Computed values

With GGA-PBEsol, we obtain for Zn-site Mg in Zr2CoZn (P4/mmm, No. 123) (1 out of 8) a lattice constant a of 3.217 Å, a lattice constant c of 6.530 Å, a mean distance from the doped site to its 8 nearest neighbours of 2.909 Å and a change in volume per atom of 1.010 %.